Simulation summary

With PBEsol, we obtain for GaAl3As4 (space group Amm2) (+1.2% biaxial strain in the (100) plane) (remark: without LO-TO splitting) a highest optical phonon frequency at Γ of 370 cm^-1.
With MEAM (force field), we obtain for Ti3Al (space group #194) (under +2.4% shear between [0001] and [1-100]) (remark: without LO-TO splitting) a highest optical phonon frequency at Γ of 365 cm^-1.